## AuRh$_7$ in #225, -1.2% uniaxial strain along [110]
r2SCAN+rVV10 results
atomic volume: 14 Å3/atom